HSE06 on r2SCAN geometries gives an In atom (bonded to 6 O; to 5 O without the defect; 3.64 Å from the defect) at interstitial H (charge -1; as a hydroxyl; nearest metals Zn at 2.5 Å, Ga at 2.5 Å, In at 2.6 Å, In at 2.7 Å and Zn at 3.0 Å) in amorphous InGaZnO4 of low density (5.24 g/cm³) (remark: such values missed their lab check, which had only other elements; a learned potential made the glass; metals trap two of the electrons, and in HSE06 such forms are almost never as stable as charge +1; includes a lasting rearrangement of the glass; the sign means little, as η is near 1) a C_Q(¹¹⁵In) of -205 MHz. r2SCAN+rVV10 predicts that the reaction Hthd → C11H19O2* + H* (by C-H scission, with the H going to the surface's N; Hthd = 2,2,6,6-tetramethyl-3,5-heptanedione (enol)) on bare TiN(100) (1.78 nm² cell) has a dTS(H–N) of the bond formed in the reaction of 1.16 Å, a dTS(C–H) of the bond cleaved in the reaction of 1.64 Å and a lower bound on the imaginary frequency along the reaction coordinate at the transition state of 552 cm^-1. PBE0-D3(BJ)//ωB97X-D3(BJ) predicts that the gas-phase dissociation RuMeCl2 → RuMeCl + Cl (remark: not checked against measurements; a ground state's spin is unsure) has a bond dissociation energy at 0 K of 3.67 eV. rev-vdW-DF2 predicts that the reaction Co(EtCp)2* → Co(cyclo[C(CHCH3)CHCHCHCH])(EtCp)* + H* on Si-terminated CoSi2(111) (remark: the barrier may be too low, as DFT didn't follow the whole path) has a C-H bond length in the transition state (breaking bond) of 1.86 Å, a modulus of the imaginary harmonic frequency of the transition structure on a rigid slab of 260 cm^-1, a Bader charge on the adsorbate in the transition state (net) of -0.28 e and a ZPE difference between transition state and initial state of -0.23 eV. r2SCAN+rVV10 gives the reaction PH3(g) + H* → PH2* + H2(g) (exchange with a surface group; the two bonds swap partners) at a surface Si atom on H-covered Si(001)-2×1 (2.36 nm² cell) a difference in zero-point energy between the transition state and the adsorbed state of -0.10 eV, a zero-point energy correction to the transition-state energy relative to the separated reactants of -0.05 eV, a ZPE contribution to the adsorption energy of the precursor state before reaction of 0.05 eV and a zero-point correction to ΔE_rxn, from the separated reactants to the separated products of -0.10 eV. r2SCAN+rVV10 gives wurtzite GaN with 8.33% Be on the cation sublattice and 8.33% O on the anion sublattice (stress-free, one quasi-random Ga44Be4N44O4 cell, lowest unconstrained path found for polarization reversal in 48 formula units) (remark: not checked against measurements) a ferroelectric switching barrier of 114.7 meV per formula unit. ωB97M-V//ωB97X-D3(BJ) predicts that dissociative electron ionisation of an isolated RhO(OH) molecule giving neutral Rh(OH), O⁺ and 2 outgoing electrons (remark: not checked against measurements) has a thermochemical onset at 0 K of 17.65 eV. RPBE on r2SCAN geometries gives migration of the cobalt interstitial in Zr in P6₃/mmc (remark: the same calculation in r2SCAN missed its lab check; a lower path may be missing) a highest saddle-point energy relative to the substitutional solute of 0.22 eV. HSE06 on r2SCAN+rVV10 geometries gives polar orthorhombic (Pca21) ZrO₂ ((001) film at +2% biaxial strain, uniform polarization reversal with the polar and spacer layers swapping roles) (remark: not checked against measurements) a ferroelectric switching barrier of 40.6 meV per formula unit. HSE06 ΔSCF on r2SCAN+rVV10 geometries predicts that a Cl atom (bonded to Al) of intact adsorbed AlCl3 on monoclinic HfO₂(-111) hydroxylated to 2.3 bridged and 2.3 terminal OH groups/nm² (coverage 0.76 per nm²) (remark: not checked against measurements) has a ΔBE(Cl 2p3/2) vs. Cl bonded to Al in AlCl₃(g) of -3.51 eV. HSE06 on r2SCAN geometries predicts that an O atom (neighbours Ga at 1.78 Å (which has 3 O), Ga at 1.90 Å (5 O), In at 2.35 Å (5 O); 3.76 Å from the defect) at an O vacancy holding one H (charge 0; as H on metal; the missing O was bonded to 1 In, 1 Ga and 1 Zn; nearest metals Zn at 1.9 Å, In at 2.2 Å, Ga at 2.9 Å, Zn at 3.3 Å and Zn at 3.7 Å) in amorphous In-Ga-Zn oxide (In:Ga:Zn = 1:3:2) (remark: a learned potential made the glass; this form is never the stable one in HSE06) has an integrated s spin density within the atom's PAW sphere of 0.002 electrons and a p spin population ρp inside the atom's PAW sphere of 0.050 electrons. ωB97M-V//ωB97X-D3(BJ) gives gaseous TaF5(AsH3) (name: (arsine)pentafluorotantalum) a Ta-centred 5d character of the orbital holding the additional electron in the structurally relaxed anion of 64 %, a F-centred 2p character of the orbital holding the additional electron in the structurally relaxed anion of 18 %, a H-centred 1s character of the orbital holding the additional electron in the structurally relaxed anion of 6 %, an added-electron orbital character not attributable to occupied free-atom shells (geometry-optimized anion) of 10 % and an RMS radius of the excess-electron orbital in the relaxed anion of 1.7 Å. ωB97M-V//ωB97X-D3(BJ) predicts that gaseous SiH2Me (name: dihydrido(methyl)silicon) has a Si-centred 3p character of the orbital holding the additional electron in the structurally relaxed anion of 70 %, a Si-centred 3s character of the orbital holding the additional electron in the structurally relaxed anion of 18 %, a H-centred 1s character of the orbital holding the additional electron in the structurally relaxed anion of 7 % and an RMS radius of the excess-electron orbital in the relaxed anion of 1.8 Å. LAK on r2SCAN geometries gives a Zn atom (neighbours O at 1.94, 2.00 and 2.03 Å; H at 1.61 Å; nearest metal Zn at 2.71 Å; 1.61 Å from the defect) at an O vacancy holding one H (charge +1; as H on metal; the missing O was bonded to 1 In and 3 Zn; nearest metals Zn at 1.6 Å, Zn at 2.3 Å, In at 2.3 Å, Zn at 2.9 Å and Zn at 3.6 Å) in amorphous In-Zn mixed oxide with a molar In-to-Zn ratio of 1:2 (remark: such values missed their lab check; a learned potential made the glass; includes a lasting rearrangement of the glass) a ⁶⁷Zn NMR quadrupolar coupling parameter C_Q of 19.4 MHz and a ηQ of 0.73. r2SCAN-D4//ωB97X-D3(BJ) predicts that gaseous In(OAc)2 (name: bis(acetato)indium) (remark: not checked against measurements) has a VIE of 8.03 eV, a first adiabatic ionization energy of 6.98 eV, an EA_v of 1.68 eV, an adiabatic electron affinity EA_ad of 2.47 eV and a VDE of the anion of 3.11 eV. G₀W₀@r2SCAN + r2SCAN relaxation energies predicts that Cd on C's site in 4H-SiC in P63mc (on the 2b site with 4 Si neighbours at a mean 1.88 Å) (remark: an unsure finite-size correction; the host's gap may be too narrow; not converged with the cell's size; not checked against measurements) has an E(4+/3+) - E_VBM of 0.50 eV.